Pca2_1 HfO2 (010) slab in vacuum (5 cation layers), bulk polarization along c, pristine surfaces | one-shot HSE06 on r²SCAN+rVV10 orbitals and geometries (remark: not checked against measurements; it may have no barrier to the lower form; only metastable) | surface energy σ (mean of both faces): 1.97 J/m^2 | E_rel (reference: bulk monoclinic P21/c): 719.2 meV per cation
free-standing (111) slab of monoclinic (P21/c) Hf0.5Zr0.5O2 with 5 cation layers, alternating Hf and Zr planes, 4 H2O adsorbed per 49 Å² cell on each surface | r²SCAN+rVV10 (remark: this method missed its lab check) | surface energy σ (mean of both faces, relative to the crystal and free H2O at 0 K): -0.16 J/m^2 | reaction energy per H2O taken up by the bare film (negative if exothermic): -1.379 eV
Pca2_1 ZrO2 (011) slab in vacuum (8 cation layers), P_s along c, 1 × (F⁻ adsorbed on the + face, F replacing O on the − face) per cell of area 38 Å² | HSE06 on r²SCAN+rVV10 geometries (remark: not checked against measurements) | surface energy σ (mean of both faces, relative to the crystal and free HF and H2O at 0 K): 0.81 J/m^2 | formation energy relative to bulk monoclinic P21/c and gas-phase HF and H2O at 0 K: 303.4 meV per cation | energy of the uncleaved crystal above the bulk monoclinic phase (space group P21/c): 62.7 meV per cation | vacuum level difference between the polar faces (positive minus negative): 2.13 eV